Crystal; System; Method; Remark; ΔEa,app (covered − clean), with gas-phase reference states [eV]
the reaction chd* → cyclo[CH2CHCHCHCHCH]* + H* on Rh(111) precovered with 6.0 Cl per nm²; 1.01 nm² cell, chd: 1,3-cyclohexadiene; r2SCAN+rVV10//rev-vdW-DF2; "the same calculation in rev-vdW-DF2 missed its lab check on clean surfaces' barriers; the layer rearranges into a higher form than its reference, and a lower one may exist; the slab's lower magnetic state isn't used; the clean surface's value is doubtful"; 1.21
step CH3CH2I* → CH2CH2I* + H* on p-cymene-precovered Ru(0001) (0.6 p-cymene/nm²); 1.59 nm² cell, cymene: p-cymene; rev-vdW-DF2; "this method missed its lab check on clean surfaces' barriers; the saddle is mainly another motion than the bond's breaking; a reactant or product has no intact minimum; the clean surface's cell may differ in width; the clean surface's value is doubtful; further bonds break past the saddle"; 0.18
the reaction MoCp2Cl2* → Mo(cyclo[CCHCHCHCH])CpCl2* + H* on Mo(110) precovered with 5.7 CH3 per nm²; 1.75 nm² cell; rev-vdW-DF2; this method missed its lab check on clean surfaces' barriers; 1.59